Compound & Method & Remark & Result \\
\hline
PbSe(110) grown on PrAlO3(11-20), fit 2 & r2SCAN+rVV10 with HSE06 band edges & 4f levels left out & valence band offset of PbSe with respect to PrAlO3 2.87 eV; conduction band offset of PbSe with respect to PrAlO3 -2.27 eV \\
I41/amd SrCu2O2(100) on 4H SiC(11-20) & r2SCAN+rVV10 with HSE06 band edges & - & valence band offset of SrCu2O2 with respect to SiC -0.831 eV; conduction band offset of SrCu2O2 with respect to SiC -0.880 eV \\
InP(110) grown on ZnGa2O4(110) & r2SCAN+rVV10 with HSE06 band edges & - & valence band offset of InP with respect to ZnGa2O4 2.44 eV; conduction band offset of InP with respect to ZnGa2O4 -0.598 eV \\
Ba3MgNb2O9(11-20) grown on KNbO3(010) & r2SCAN+rVV10 with HSE06 band edges & - & valence band offset of Ba3MgNb2O9 with respect to KNbO3 -0.0861 eV; conduction band offset of Ba3MgNb2O9 with respect to KNbO3 0.882 eV \\
Cu2GeSe3(010) grown on TiNb3O6(10-11) & r2SCAN+rVV10 with HSE06 band edges & - & valence band offset of Cu2GeSe3 with respect to TiNb3O6 0.510 eV; conduction band offset of Cu2GeSe3 with respect to TiNb3O6 -0.355 eV \\
P-4m2 InGaAs2(112) [zincblende (110)] on P-43m Cu3TaSe4(110) & r2SCAN+rVV10 with HSE06 band edges & - & valence band offset of InGaAs2 with respect to Cu3TaSe4 0.471 eV; conduction band offset of InGaAs2 with respect to Cu3TaSe4 -1.36 eV \\
LiCl(100) grown on InP(100) & r2SCAN+rVV10 with HSE06 band edges & - & valence band offset of LiCl with respect to InP -2.97 eV; conduction band offset of LiCl with respect to InP 3.54 eV \\
cubic CsPbBr3(100) grown on NaBr(100) & r2SCAN+rVV10 with HSE06 band edges & - & valence band offset of CsPbBr3 with respect to NaBr 2.10 eV; conduction band offset of CsPbBr3 with respect to NaBr -2.21 eV \\
P-3m1 MgI2(0001) on P21 Te2O5(001) & r2SCAN+rVV10 with HSE06 band edges & - & valence band offset of MgI2 with respect to Te2O5 1.49 eV; conduction band offset of MgI2 with respect to Te2O5 2.29 eV \\
P2/c LuTaO4(010) on P-3m1 TiS2(0001) & r2SCAN+rVV10 with HSE06 band edges & - & valence band offset of LuTaO4 with respect to TiS2 -2.77 eV; conduction band offset of LuTaO4 with respect to TiS2 2.32 eV \\
InGaP2(100) [zincblende (110)] grown on Na2Se(110) & r2SCAN+rVV10 with HSE06 band edges & - & valence band offset of InGaP2 with respect to Na2Se 1.36 eV; conduction band offset of InGaP2 with respect to Na2Se 0.193 eV \\
Na3Sb(0001) grown on MoO3(100) & r2SCAN+rVV10 with HSE06 band edges & - & valence band offset of Na3Sb with respect to MoO3 2.95 eV; conduction band offset of Na3Sb with respect to MoO3 0.638 eV \\
I4/mmm K2MgH4(001) on Fd-3m Si(110), fit 4 & r2SCAN+rVV10 with HSE06 band edges & - & valence band offset of K2MgH4 with respect to Si -0.0755 eV; conduction band offset of K2MgH4 with respect to Si 3.41 eV \\
R3m MoS2(0001) on P63mc CdS(0001)A & r2SCAN+rVV10 with HSE06 band edges & - & valence band offset of MoS2 with respect to CdS 0.169 eV; conduction band offset of MoS2 with respect to CdS -0.612 eV \\
BaSiF6(11-20) grown on hexagonal MoTe2(0001) & r2SCAN+rVV10 with HSE06 band edges & - & valence band offset of BaSiF6 with respect to MoTe2 -5.24 eV; conduction band offset of BaSiF6 with respect to MoTe2 3.86 eV \\
InAs(110) grown on cubic C(110) & r2SCAN+rVV10 with HSE06 band edges & - & valence band offset of InAs with respect to C -0.212 eV; conduction band offset of InAs with respect to C -5.23 eV \\
KZnF3(110) grown on Si(110), fit 3 & r2SCAN+rVV10 with HSE06 band edges & - & valence band offset of KZnF3 with respect to Si -3.95 eV; conduction band offset of KZnF3 with respect to Si 1.31 eV \\
MgTe2(110) grown on NaCl(110), fit 2 & r2SCAN+rVV10 with HSE06 band edges & - & valence band offset of MgTe2 with respect to NaCl 3.92 eV; conduction band offset of MgTe2 with respect to NaCl -1.03 eV \\
BaSiF6(11-20) grown on BaZnOS(110) & r2SCAN+rVV10 with HSE06 band edges & - & valence band offset of BaSiF6 with respect to BaZnOS -4.96 eV; conduction band offset of BaSiF6 with respect to BaZnOS 1.98 eV \\
Ta3N5(110) grown on K3OI(100) & r2SCAN+rVV10 with HSE06 band edges & - & valence band offset of Ta3N5 with respect to K3OI 1.09 eV; conduction band offset of Ta3N5 with respect to K3OI 0.969 eV \\
K3AuO(110) grown on rhombohedral Al2O3(01-12) & r2SCAN+rVV10 with HSE06 band edges & - & valence band offset of K3AuO with respect to Al2O3 1.07 eV; conduction band offset of K3AuO with respect to Al2O3 -5.71 eV \\
Si2CN4(100) grown on BaSe(100) & r2SCAN+rVV10 with HSE06 band edges & - & valence band offset of Si2CN4 with respect to BaSe -2.39 eV; conduction band offset of Si2CN4 with respect to BaSe 0.707 eV \\
ZrGeTe4(010) grown on Si(110), fit 4 & r2SCAN+rVV10 with HSE06 band edges & - & valence band offset of ZrGeTe4 with respect to Si 0.439 eV; conduction band offset of ZrGeTe4 with respect to Si -0.0384 eV \\
CaCN2(01-12) grown on Ag4SiO4(111) & r2SCAN+rVV10 with HSE06 band edges & - & valence band offset of CaCN2 with respect to Ag4SiO4 0.620 eV; conduction band offset of CaCN2 with respect to Ag4SiO4 3.68 eV \\